Calculated properties

formula  symmetry  case  functional  energy of formation [eV]
Ga8P5As3  P1  neutral P-on-As antisite (site 2 of 3), 32-atom cell, from the pure elements  PBEsol  -0.2
Al1 Rh3  P4/mbm  neutral missing Rh atom (VRh) (13-fold site), 32-atom cell, Al-rich  r2SCAN  1.3